{"compound": "SrCa2P2", "space_group": "#164", "method": "r²SCAN", "bulk modulus [GPa]": 44}
{"compound": "Cu2NiCo", "space_group": "P4/mmm", "method": "LDA (VWN)", "density of states within about 0.2 eV of the Fermi level [states/eV per atom]": 1.575, "mean Fermi velocity [10⁵ m/s]": 1.914, "spin polarisation near the Fermi level [%]": -75.69, "largest spin moment on one atom [μB]": 1.555}
{"compound": "Mo4Ir3Pt", "space_group": "#42", "method": "PBEsol", "formation energy [eV/atom]": -0.36}
{"compound": "Hf2Zr3VN6", "space_group": "P-62m", "method": "PBEsol+SOC", "net magnetic moment [μB/atom]": 0.06}
{"compound": "KRbSr2Bi2", "space_group": "#99", "method": "r2SCAN+D4", "energy of mixing from RbSrBi and KSrBi in the P4/nmm structure [meV/atom]": 1.262}
{"compound": "LaZn2HgSi", "space_group": "I4mm", "method": "PET-OMat-S (machine-learned potential)", "remark": "without LO-TO splitting", "highest zone-center phonon frequency [cm-1]": 280}
{"compound": "CdGe2I6", "space_group": "C2/m", "method": "LDA", "volume [Å³/atom]": 33.5}
{"compound": "Au2ZnSiSe2S2", "space_group": "C2", "method": "MACE-MPA-0 (machine-learned potential)", "remark": "doubtful: it relaxed to a cell whose proportions differ from the given one's by over 8%", "volume [Å³/atom]": 23.5}
{"compound": "In4SnS3", "space_group": "#139", "system": "same cell size and shape as In4GeS3", "method": "r²SCAN", "mean distance to the nearest neighbour [Å]": 2.771, "mean distance from the Sn site to its 6 nearest neighbours [Å]": 2.836}
{"compound": "TiCoCuAl", "space_group": "#25", "method": "EAM (force field)", "remark": "doubtful: it relaxed to a cell whose proportions differ from the given one's by over 8%; without LO-TO splitting", "highest zone-center phonon frequency [cm-1]": 305}
{"compound": "CaAlGa3O7", "space_group": "#1", "system": "ε_[010] = +2%, uniaxial", "method": "r²SCAN", "calculated smallest direct gap [eV]": 3.639}
{"compound": "Y2AlInO6", "space_group": "#8", "method": "HSE06", "shortest distance from O to its first shell of neighbours [Å]": 1.845, "longest distance from O to its first shell of neighbours [Å]": 2.314}